Calculated properties

crystal; space group; case; method; result
Rb4LiCl5; P4/m; -; r²SCAN+rVV10; E_form -2.21 eV/atom
AgBaSF; P4/nmm; -; DFT-r2SCAN; "shear modulus μ 27 GPa; E 69 GPa"
LaCo3B2; P6/mmm; no spin; DFT-r2SCAN; mean atomic volume 11.3 Å^3/atom
Si3H3OBr7·H2O; P1; -; r²SCAN+D4; mean atomic volume 24.8 Å^3/atom
ReFeP; Pnma; -; DFT-r2SCAN; "density 11.08 g cm⁻³; formation energy ΔEcp relative to the most competing phases 230 meV per atom; atomization energy per atom 5.28 eV/atom; Fermi-level density of states 0.51 per eV per atom"
UNi2Ga; P63/mmc; -; DFT-r2SCAN; "maximum local moment m_max 1.88 μ_B; magnetic polarization J 0.00 T; Fermi-level spin polarization magnitude 0.0 %; magnetic energy difference ΔE = E_other − EFM (lowest-energy other order) -24 meV per magnetic atom"
AsBrCl7; P-1; -; r²SCAN+rVV10; E_form -0.45 eV/atom
MnPt2Be; I4/mmm; -; DFT-r2SCAN; mean atomic volume 13.3 Å^3/atom